Task: estimate the r²SCAN with semicore states result for an In atom (bonded to 6 O at 2.14 to 2.46 Å) in amorphous In-Ga mixed oxide with a molar In-to-Ga ratio of 2:1 (sample 6, generated by quenching, no defect introduced) (remark: such values missed their lab check, which had only other elements; a learned potential made the glass).
Answer: nuclear quadrupole interaction constant C_Q(¹¹⁵In) -194 MHz

Task: estimate the r²SCAN with semicore states result for an In atom (bonded to 5 O at 2.06 to 2.23 Å) in amorphous In-Ga-Zn-O (In:Ga:Zn = 3:1:1) (sample 8, generated by quenching, no defect introduced) (remark: such values missed their lab check, which had only other elements; a learned potential made the glass).
Answer: nuclear quadrupole interaction constant C_Q(¹¹⁵In) 259 MHz